{"compound": "amorphous SiO2 with 4.1 OH per nm²", "system": "reaction [C2H3O2]* + WCl5 → Cl* + [C2H3O2]WCl4 at a full inhibitor layer of acetic acid (bound by AcOH + OH* → C2H3O2* + H2O; 3.4 per nm²), 1.45 nm² cell, gas at 10 Pa", "method": "transition-state theory on optB88-vdW//r2SCAN+rVV10", "remark": "not checked against measurements; an unconfirmed saddle; one patch of a glass that a learned potential made; the slab has a lower form; with estimated vibrations", "E_a(from adsorbed state, 400 °C) in the Arrhenius rate law [eV]": 1.71, "log10 of the forward rate constant from the adsorbed state (s⁻¹) at 400 °C": 0.4, "log10(k_rev/s⁻¹) at 400 °C": 1.5, "log10 of the reaction probability per surface collision at 400 °C": -7.4}
{"compound": "amorphous Si3N4 surface with 4.3 NH2 nm⁻² and 4.3 NH nm⁻²", "system": "reaction [C5H7O2]* + Ru(dmbd)(CO)3 → [C5H7O2]Ru(dmbd)(CO)2* + CO (Ru(dmbd)(CO)3 = tricarbonyl(2,3-dimethylbutadiene)ruthenium) at a full inhibitor layer of acetylacetone (enol) (bound by Hacac + NH2* → C5H7O2* + NH3; 3.4 per nm²), less one molecule per cell,, 1.16 nm² supercell, gas pressure 10 Pa", "method": "transition-state theory on ωB97M-V//r2SCAN+rVV10", "remark": "not checked against measurements; an unconfirmed saddle; its edge-sharing tetrahedra may be unusually reactive; one patch of a glass that a learned potential made; the slab has a lower form; with estimated vibrations", "E_a(from adsorbed state, 250 °C) in the Arrhenius rate law [eV]": 1.89, "log10 of the forward rate constant from the adsorbed state (s⁻¹) at 250 °C": -4.0, "log10(k_rev/s⁻¹) at 250 °C": 5.7, "log10 of the reaction probability per surface collision at 250 °C": -15.3}
{"compound": "bare Ru(0001)", "system": "reaction CoCp(CO)2 → C7H4CoO2* + H* (by C-H scission; CoCp(CO)2 = dicarbonyl(cyclopentadienyl)cobalt) at a full inhibitor layer of (dimethylamino)trimethylsilane (bound by SiMe3(NMe2) → SiC5H14N* + ½ H2; 1.9 per nm²), 1.57 nm² cell, gas at 10 Pa", "method": "transition-state theory on rev-vdW-DF2//r2SCAN+rVV10", "remark": "not checked against measurements; from a constrained structure, not a true saddle; the inhibitors move aside, over an unknown barrier; the rate leaves out the wait in a deeper state, so may be far too fast; the top may be a constrained point on the way into the layer; with estimated vibrations", "E_a(from adsorbed state, 250 °C) in the Arrhenius rate law [eV]": 0.98, "log10 of the forward rate constant from the adsorbed state (s⁻¹) at 250 °C": 2.5, "log10(k_rev/s⁻¹) at 250 °C": -8.9, "log10 of the reaction probability per surface collision at 250 °C": -12.5}
{"compound": "bare tungsten(110)", "system": "reaction [C6H5N]H* + Ta(NMe2)5 → [C6H5N]Ta(NMe2)4* + HNMe2 (Ta(NMe2)5 = pentakis(dimethylamido)tantalum) at a full inhibitor layer of aniline (bound by aniline → C6H6N* + ½ H2; 2.0 per nm²), 1.48 nm² supercell, gas pressure 10 Pa", "method": "transition-state theory on r2SCAN+rVV10", "remark": "not checked against measurements; an unconfirmed saddle; with estimated vibrations", "E_a(from adsorbed state, 250 °C) in the Arrhenius rate law [eV]": 0.66, "log10 of the prefactor of the reaction from the adsorbed state in s⁻¹ at 250 °C": 9.6, "log10 of the forward rate constant from the adsorbed state (s⁻¹) at 250 °C": 3.3, "log10(k_rev/s⁻¹) at 250 °C": 8.6, "log10 of the reaction probability per surface collision at 250 °C": -6.4}